According to DFT (r2SCAN), SrRuIrSi2 [I-4m2] has a density of states within about 0.2 eV of the Fermi energy of 0.419 states/eV per atom.

According to vdW-DF3-opt1, the (11-20) surface of Sc2O [P-3m1] (6.4 Å film) has a density of states within about 0.2 eV of the Fermi energy of 1.131 states/eV per atom.

According to DFT (r2SCAN), a Hf6NiSe2(10-10) slab [P-62m] (t_film = 6.3 Å) has a density of states within about 0.2 eV of the Fermi energy of 1.118 states/eV per atom.

According to HISS, an Y3MnAl3Ge2(10-10) slab [P-62m] (t_film = 17.9 Å) (remark: not the ground state) has a density of states within about 0.2 eV of the Fermi energy of 0.359 states/eV per atom, a spin polarisation in the vicinity of the Fermi level of -5.38 % and a highest spin moment of any atom of 3.988 μB.

According to r²SCAN+SOC, a Ca3Ir2Ge4(010) slab [C2/m] (t_film = 8.6 Å) has a density of states within about 0.2 eV of the Fermi energy of 0.385 states/eV per atom.

At the DFT (LDA) level, the (010) surface of PtNiCu2Al6 [Cm] (4.1 Å film) shows a density of states within about 0.2 eV of the Fermi energy of 0.488 states/eV per atom.

At the HISS level, a NbCu2(11-20) slab [P6/mmm] (t_film = 10.6 Å) shows a density of states within about 0.2 eV of the Fermi energy of 0.553 states/eV per atom.

According to DFT (r2SCAN), a Sr2Sc2Bi2S(100) slab [I4/mmm] (t_film = 12.2 Å) has a density of states within about 0.2 eV of the Fermi energy of 0.817 states/eV per atom.

According to OFR2, Ta3Au2 [I4/mmm] has a density of states within about 0.2 eV of the Fermi energy of 0.606 states/eV per atom.

According to DFT (PBEsol), a LaIrIn2(010) slab [Cmcm] (t_film = 15.3 Å) has a density of states within about 0.2 eV of the Fermi energy of 0.556 states/eV per atom.

According to DFT (PBEsol), a MoSiC2(11-20) slab [R3m] (t_film = 9.3 Å) has a density of states within about 0.2 eV of the Fermi energy of 0.464 states/eV per atom.

At the rev-vdW-DF2 level, a (010) film of La3Bi7 (about 13 Å thick, with Sn for the outermost Bi) (remark: doubtful) shows a density of states within about 0.2 eV of the Fermi energy of 0.628 states/eV per atom.

According to WC, the (0001) surface of C40 TiSi2 [P6222] (6.5 Å film) has a density of states within about 0.2 eV of the Fermi energy of 0.839 states/eV per atom.

According to optPBE-vdW, a slab model of the (101) surface of Ti2Pd (~12 Å thick) has a density of states within about 0.2 eV of the Fermi energy of 1.003 states/eV per atom.

According to DFT (PBEsol), a (111) film of TiAl3 (about 9 Å thick, with Pt for the outermost Al) has a density of states within about 0.2 eV of the Fermi energy of 0.704 states/eV per atom.

According to DFT (r2SCAN), a Ta2Sn(001) slab [I4/mmm] (t_film = 9.0 Å) has a density of states within about 0.2 eV of the Fermi energy of 0.796 states/eV per atom.

At the DFT (LDA) level, an Au3Cu2Zn3(10-10) slab [P-62m] (t_film = 12.1 Å) shows a density of states within about 0.2 eV of the Fermi energy of 0.304 states/eV per atom.

According to hybrid DFT (HSE06), a BaIr(11-20) slab [P63/mmc] (t_film = 5.3 Å) (remark: doubtful) has a density of states within about 0.2 eV of the Fermi energy of 0.414 states/eV per atom.

According to HSEsol, a slab model of the (10-11) surface of Ti4Mo3 (~11 Å thick ({433} of the parent cubic lattice), outermost Ti replaced by Nb) has a density of states within about 0.2 eV of the Fermi energy of 0.948 states/eV per atom.

According to hybrid DFT (HSE06), a MoCu(110) slab [P4/mmm] (t_film = 5.4 Å) has a density of states within about 0.2 eV of the Fermi energy of 0.926 states/eV per atom.

At the HISS level, a NbAu2(11-20) slab [P6/mmm] (t_film = 6.9 Å) shows a density of states within about 0.2 eV of the Fermi energy of 0.608 states/eV per atom.

According to rev-vdW-DF2, a freestanding sheet of 1T-titanium(IV) sulfide [P-3m1] (N = 2 layers) has a density of states within about 0.2 eV of the Fermi energy of 0.169 states/eV per atom.

At the rVV10 level, a freestanding sheet of TaNi2Te2 [Pnma] (1L) shows a density of states within about 0.2 eV of the Fermi energy of 0.527 states/eV per atom.

According to hybrid DFT (HSE06), the (101) surface of ZrTa2Al4 [I4/mmm] (12.6 Å film) has a density of states within about 0.2 eV of the Fermi energy of 0.379 states/eV per atom.

At the mBEEF level, the (001) surface of vanadium monoxide (VO) [P4/nmm] (t_film = 4.5 Å) shows a density of states within about 0.2 eV of the Fermi energy of 0.546 states/eV per atom, a spin polarisation in the vicinity of the Fermi level of 66.26 % and a highest spin moment of any atom of 2.493 μB.

According to optB88-vdW, the (110) surface of Sr3CaZn2 [P4/mmm] (5.5 Å film) (remark: doubtful) has a density of states within about 0.2 eV of the Fermi energy of 0.791 states/eV per atom.

At the hybrid DFT (HSE06) level, a Ca4Ga2N(101) slab [I41/amd] (t_film = 9.3 Å) shows a density of states within about 0.2 eV of the Fermi energy of 0.288 states/eV per atom.

According to HISS, a La2O(110) slab [P4/mmm] (t_film = 12.8 Å) has a density of states within about 0.2 eV of the Fermi energy of 0.686 states/eV per atom.

According to hybrid DFT (HSE06), a PdIn2(111) slab [Fm-3m] (t_film = 7.3 Å) (remark: doubtful) has a density of states within about 0.2 eV of the Fermi energy of 0.392 states/eV per atom.

According to DFT (r2SCAN), a SrPdP(11-20) slab [P63/mmc] (t_film = 8.2 Å) has a density of states within about 0.2 eV of the Fermi energy of 0.622 states/eV per atom.

According to DFT (PBEsol), the (101) surface of SrGa6 [P4/nbm] (4.8 Å film) has a density of states within about 0.2 eV of the Fermi energy of 0.417 states/eV per atom.

At the r²SCAN+rVV10 level, a Ta2Nb2Ru(110) slab [I4/mmm] (t_film = 6.8 Å) shows a density of states within about 0.2 eV of the Fermi energy of 0.857 states/eV per atom.